Calculated properties

At the r2SCAN+rVV10 level, trigonal Se7W2 (P3m1, no. 156) shows a magnetic moment per atom of 0.00 μB/atom.
At the r2SCAN level, K2Pb2Si2O7 (P-3m1) shows an average volume per atom of 16.3 Å^3/atom.
At the r2SCAN level, trigonal AsMn2Pd3 (P-3m1, no. 164) shows a largest local moment of 4.17 μ_B, a magnetization of 0.00 T, a modulus of the electron spin polarization P(E_F) of 0.0 % and an energy of the lowest non-ferromagnetic order relative to the ferromagnetic state of -71 meV per magnetic atom.
According to PBEsol, rhombohedral Ba4Cu3O12Re (R-3m, no. 166) has a largest local moment of 0.89 μ_B, a magnetization of 0.00 T and an energy of the lowest non-ferromagnetic order relative to the ferromagnetic state of -20 meV per magnetic atom.
According to r2SCAN+U, orthorhombic Mn2O12S3 (Pbcn, no. 60) has an enthalpy of formation of -1.65 eV per atom. As measured, Mn2O12S3 (phase not stated) has a formation enthalpy of -666.9 kcal/mol, or -1.701 eV/atom (298 K).
According to PBEsol, monoclinic AuC3HgKN3 (C2/m, no. 12) has a mass density of 4.79 g/cm^3.
According to PBE, K2SnF6 (Fm-3m) has a mass density of 3.11 g/cm^3, an E_hull (compound itself excluded from the hull) of 45 meV/atom and an E_coh of 4.02 eV per atom.
At the r2SCAN+U level, tetragonal F7Ti2 (I4/mmm, no. 139) shows an enthalpy of formation of -3.62 eV per atom.